DFT results

Formula	Symmetry	Case	Theory	Result
C4H9NO4Se	Pc	-0.8% biaxial strain in the (001) plane	r²SCAN+D3(BJ)	lattice constant a 7.062 Å; lattice constant b 4.811 Å; lattice constant c 12.08 Å; density 1.950 g/cm³; mean distance to the nearest neighbour 1.153 Å; shortest distance from H to its first shell of neighbours 1.025 Å
CaNiF₆	R3̄, no. 148	+3.6% equibiaxial strain in (112̄0), other strain components zero	HSE06	onset of strong absorption (10 per μm) 4.515 eV; reflectance at 589 nm 5.642 %; refractive index at 589 nm 1.623; extinction coefficient at 589 nm 0.000; refractive index at 193 nm 2.323; extinction coefficient at 193 nm 0.039